Computed values

At the r2SCAN level, KBePO4 (space group P63) shows a density of 2.76 g/cm³, an energy above competing phases of 12 meV/atom and a cohesive energy of 5.46 eV/atom.
According to r2SCAN, KCuF4 (space group Cmcm) has a formation energy of -2.20 eV/atom.
According to r2SCANh, CsSH (space group I4/m) has a volume of 26.2 Å³/atom.
According to r2SCAN, Mn2CuBe6 (space group P-3m1) has a formation energy of -0.17 eV/atom.
According to r2SCAN, W2MnRuP4 (space group Pc) has a volume of 14.2 Å³/atom.
According to r2SCANh, Pb2AlSbO6 (space group Fm-3m) has a volume of 11.9 Å³/atom.
At the r2SCAN level, LaPt2AlGe (space group P4/nmm) shows a magnetic moment of 0.00 μB/atom.
According to r2SCAN, Na2GeTaO5F (space group Pc) has a shear modulus of 86.8 GPa and a Young's modulus of 208 GPa.